DFT results

NaLaZr2O6 [P4/mmm], at 12 GPa
functional: revPBE+U
mean atomic volume: 13.4 A^3/atom

CuAu2TeS3I [Cm]
functional: DFT-PBE
remark: without LO-TO splitting
maximum zone-center phonon frequency (no LO-TO splitting): 334 cm⁻¹

HfZrTi2O8 [P2]
functional: DFT-PBE
calculated direct band gap: 2.765 eV

BaCaPd4Sb4 [I4/mmm]
functional: vdW-DF-C09
remark: doubtful: it includes the strain energy of another functional's geometry
formation energy: -0.58 eV atom⁻¹

InAlO3 [R32], on the lattice of GaAlO3
functional: DFT (LDA)
calculated direct band gap: 3.979 eV

MnSnSe3 [R3], -1% uniaxial strain along [0001]
functional: DFT-PBE
near-Fermi-level density of states (DOS, window half-width ≈ 0.2 eV): 0.414 states/eV per atom
spin polarization near the Fermi level: 12.31 %
largest local magnetic moment (spin contribution): 3.973 Bohr magnetons
strain energy: 0.393 meV atom⁻¹
axial stress under uniaxial loading (tensile positive): -0.366 GPa

SnSi3C4 [P3m1], +3% biaxial strain in the (0001) plane
functional: DFT-PBE
mean high-frequency relative permittivity: 7.881

Fe2PtPd [P4/mmm], spins ferromagnetic
functional: DFT-PBEsol
a-axis length: 3.787 Å
cell parameter along the c axis: 3.705 Å
density: 12.92 g cm⁻³
avg. NN distance rNN: 2.649 Å

cristobalite-type BAsO4 [I-4], +3% biaxial strain in the (110) plane, other dimensions held
functional: DFT-PBEsol
remark: without LO-TO splitting
maximum zone-center phonon frequency (no LO-TO splitting): 940 cm⁻¹

InGa2N2Sb [Imm2], -1% biaxial strain in the (001) plane
functional: MACE-MPA-0 (machine-learned potential)
mean atomic volume: 17.2 A^3/atom

SiSnGe2O8 [P2/m]
functional: SevenNet-0 (machine-learned potential)
mean atomic volume: 10.0 A^3/atom

TiWAl6 [Cmmm]
functional: PET-MAD-S 1.6 (machine-learned potential)
B0: 134 GPa